Simulation summary

Calculations on neodymium-doped ZrO2, antipolar orthorhombic phase (Pbca), 18.8% of cation sites doped, 4.69% of oxygen sites vacant as compensation (fully relaxed Zr26Nd6O61 supercell, one special quasi-random structure) with r2SCAN+rVV10 (remark: not checked against measurements; 4f levels left out) yield a calculated bandgap energy (counting any defect levels) of 4.04 eV.
With r2SCAN+rVV10, we obtain for C_P substitutional impurity in free-standing 2D black phosphorus (phosphorene) (remark: not checked against measurements) a formation energy when neutral (from graphite and black P) of 1.86 eV and a formation energy when neutral (with P from the monolayer itself and the rest from the elements) of 1.95 eV.
With r2SCAN+rVV10, we obtain for magnesium- and tantalum-codoped wurtzite AlN, with 25% and 12.5% of cation sites occupied, respectively ((0001) film, +3% biaxial strain, one Al30Mg12Ta6N48 SQS) an average Z*_Born(Al) for directions perpendicular to c of 2.65 e, a mean Born dynamical charge of Al along [0001] or [001] (c axis) of 2.82 e, an average Z*_Born(Ta) for directions perpendicular to c of 3.74 e, a mean Born dynamical charge of Ta along [0001] or [001] (c axis) of 4.74 e, an average Z*_Born(Mg) for directions perpendicular to c of 1.82 e and a mean Born dynamical charge of Mg along [0001] or [001] (c axis) of 2.06 e.
Calculations on the band of the antisymmetric C-H stretch of CH3 bonded to C (2 modes per cell) at the reacting site after the step Si-H* + Si(nPr)(OMe)3 → Si-Si(nPr)(OMe)2* + MeOH on H–Si(100)(2×1) with one Si–H bond per dimer atom (slab model with a cell area of 1.2 nm²) with rev-vdW-DF2 (remark: not checked against measurements; the product may have lower forms) yield an IR intensity per cell with the field normal to the surface of 18 km/mol.